{"compound": "a-InGaZnO4 model prepared by cooling at 3 K/ps", "system": "O atom (bonded to 2 In and 2 Zn; 2.83 Å from the defect) at interstitial H (charge +1; as a hydroxyl; nearest metals Zn at 2.3 Å, Ga at 2.4 Å, In at 2.5 Å, In at 2.8 Å and Zn at 3.0 Å)", "method": "r2SCAN", "remark": "such values missed their lab check; a learned potential made the glass; includes a lasting rearrangement of the glass; the sign means little, as η is near 1", "¹⁷O QCC (C_Q) [MHz]": -2.57, "asymmetry parameter of the nuclear quadrupole interaction": 0.99}